| Crystal | Space group | Theory | Remark | Result |
|---|---|---|---|---|
| cubic Co2FeAl(110)/orthorhombic CaSnO3(001) stack | - | r2SCAN+rVV10 | - | shortest distance across 1.85 Å; interface dipole 1.28 eV |
| Fm-3m NaCl(110) on P63mc ZnO(11-20) | - | r2SCAN+rVV10 with HSE06 band edges | - | valence offset (film less substrate) -1.69 eV; conduction offset (film less substrate) 2.48 eV |
| In0.6875Ga0.3125As/Al0.5625Ga0.4375As0.6875Sb0.3125 heterostructure on In0.25Ga0.75As(001) | - | HSE06 + spin-orbit coupling | - | electron barrier from the first layer into the second 1.02 eV; hole barrier from the first layer into the second 0.0299 eV; theoretical first layer's gap 0.505 eV; theoretical second layer's gap 1.56 eV |
| P-31m CaSb2O6(10-11) on R-3m MgB9N(10-11) | - | r2SCAN+rVV10 | - | work of separation 2.87 J/m²; shortest distance across 1.42 Å; interface dipole 0.212 eV |
| La0.5Y0.5LuO3/LaYO3 heterostructure on LaYO3(001) | - | a dielectric-dependent hybrid + spin-orbit coupling | - | hole barrier from the first layer into the second 0.264 eV; theoretical first layer's gap 6.11 eV; theoretical second layer's gap 6.86 eV |
| β-Al0.25Ga1.75O3/β-AlIn0.5Ga0.5O3 heterostructure on β-AlIn0.5Ga0.5O3(010) | - | a dielectric-dependent hybrid + spin-orbit coupling | - | electron barrier from the first layer into the second -0.126 eV; theoretical first layer's gap 5.13 eV; theoretical second layer's gap 5.14 eV |
| Fm-3m Pt(100) on Fm-3m HfN(100) | - | r2SCAN+rVV10 | - | work of separation 4.38 J/m²; shortest distance across 2.23 Å; contact potential 3.65 eV |
| Zr3AlO | Pm-3m | r2SCAN | - | shear modulus 5 GPa; Young's modulus 16 GPa |
| Fm-3m PbS(100) on F-43m InAs(110), fit 2 | - | r2SCAN+rVV10 with HSE06 band edges | - | valence offset (film less substrate) -0.142 eV; conduction offset (film less substrate) 0.0102 eV |
| tetragonal GeO2(110) on a cubic AlAs(110) substrate | - | r2SCAN+rVV10 with HSE06 band edges | - | valence offset (film less substrate) -2.06 eV; conduction offset (film less substrate) -0.287 eV |
| Zr on BeTe(110) | - | r2SCAN | - | interface energy -0.161 J/m² |
| Fd-3m SrPd2(110) on R-3c LaAlO3(10-14) | - | r2SCAN+rVV10 | this method failed a lab check: work of separation | work of separation 1.48 J/m² |
| Fm-3m TiN(100) on F-43m GaSb(110), fit 2 | - | r2SCAN+rVV10 | - | shortest distance across 2.74 Å; interface dipole -1.84 eV |
| cubic BaZrO3(100)/tetragonal Ba2ZrO4(001) stack | - | r2SCAN+rVV10 | - | work of separation 2.77 J/m²; shortest distance across 2.10 Å; interface dipole 1.55 eV |
| Fm-3m LiF(100) on Pm-3m SrZrO3(100) | - | r2SCAN+rVV10 | - | work of separation 1.22 J/m²; shortest distance across 2.22 Å; interface dipole 0.295 eV |
| CuAl2SiBS7 | P3_1 | r2SCAN | - | density 2.48 g/cm³; energy above competing phases 95 meV/atom; cohesive energy 4.34 eV/atom |
| cubic HfRu(110)/cubic BN(110) stack | - | r2SCAN+rVV10 with HSE06 band edges | this method failed a lab check: a barrier's change between two metals on one substrate | electron barrier 2.86 eV; hole barrier 2.93 eV |
| P42/mnm TiO2(100) on P2/c MgWO4(010) | - | r2SCAN+rVV10 with HSE06 band edges | - | valence offset (film less substrate) 0.240 eV; conduction offset (film less substrate) -1.20 eV |
| TiN(001) on a thortveitite-structured Sc2Si2O7(111) substrate | - | r2SCAN+rVV10 with HSE06 band edges | - | electron barrier 1.15 eV |
| Tl2BeIn4F8 | P-4n2 | HSE06 | - | theoretical least direct gap 2.47 eV; theoretical band gap with spin-orbit coupling 2.15 eV |
| Fm-3m LiCl(100) on Fm-3m SrF2(111) | - | r2SCAN+rVV10 with HSE06 band edges | - | valence offset (film less substrate) 2.44 eV; conduction offset (film less substrate) 1.26 eV |
| InAs/In0.3125Al0.6875As0.375Sb0.625 heterostructure on InP(001) | - | HSE06 + spin-orbit coupling | - | electron barrier from the first layer into the second 1.16 eV; theoretical first layer's gap 0.319 eV; theoretical second layer's gap 1.17 eV |
| cubic Yb(100)/cubic CaS(100) stack | - | r2SCAN+rVV10 | - | shortest distance across 2.96 Å; interface dipole 0.418 eV |
| C2/m CuAl(10-1) on Pmn21 Cu3AsS4(110) | - | r2SCAN+rVV10 with HSE06 band edges | this method failed a lab check: a barrier's change between two metals on one substrate | electron barrier 0.461 eV; hole barrier 0.508 eV |